the Ta2WC3(110) surface in No. 139 (8.8 Å thick layer) was studied in r²SCAN, where its mean nearest-neighbour distance equals 2.126 Å, its geometric slab thickness excluding atomic radii equals 6.914 Å and its shortest interatomic distance equals 2.052 Å.
the VPt(110) surface in No. 123 (17.0 Å thick layer) was studied in WC, where its electron work function equals 4.79 eV.
Ti3TaMo8 in No. 71 was studied in r²SCAN, where its D(E) averaged from about 0.4 eV below to about 0.4 eV above EF equals 0.737 states/eV per atom.
Y6AlTe2 in P-62m was studied in PBEsol, where its C33 equals 71.22 GPa, its C44 equals 44.44 GPa, its polycrystalline Poisson's ratio ν (Hill average) equals 0.289, its speed of sound (longitudinal, polycrystalline) equals 4.188 km s⁻¹, its transverse sound velocity vt of the polycrystalline aggregate equals 2.282 km s⁻¹ and its Debye temperature ΘD from the average sound velocity equals 252.7 K.
Tungsten substituting for titanium (W_Ti) (site 2 of 3) in Ti10Ga6N in No. 162 (sublattice concentration 1/20) was studied in HSE06, where its D(E) averaged from about 0.4 eV below to about 0.4 eV above EF equals 0.609 states/eV per atom.
the Pb4CdS3Se2(100) surface in No. 107 (8.4 Å thick layer) was studied in TPSS (remark: doubtful: it includes the strain energy of another functional's geometry), where its surface energy σ equals 0.25 J m-2.
Within HSE06, the NbWMo(100) surface in No. 107 (11.1 Å thick layer) is found to have an electron work function of 4.03 eV.
Within WC, a (0001) thin film of Pt2AuSn4 (around 9 Å in thickness, indices relative to the ordered structure's axes, outermost Sn exchanged for Ge) is found to have an electron work function of 4.54 eV.
Aluminum substituting for tungsten (Al_W) in HfWSi in No. 62 (sublattice concentration 1/8) was studied in r²SCAN, where its cell parameter a equals 6.847 Å, its lattice parameter b equals 3.543 Å, its c-axis length equals 8.130 Å, its ⟨dNN⟩ (dopant site, 6-fold coordination) equals 2.625 Å and its relative change in volume per atom equals -0.028 %.
Within r2SCAN+rVV10, Co4NiPtAl6 in No. 12 is found to have a ΔEf of -0.64 eV atom⁻¹.
Within r²SCAN, the Mg4Pd3Au(11-20) surface in No. 166 (11.2 Å thick layer) is found to have a D(E) averaged from about 0.2 eV below to about 0.2 eV above EF of 0.344 states/eV per atom.
Within HSE06, a neutral vacancy on the magnesium sublattice (V_Mg) in Mg2Hf2Zr in No. 139 (25 atoms per supercell) is found to have a D(E) averaged from about 0.4 eV below to about 0.4 eV above EF of 0.611 states/eV per atom.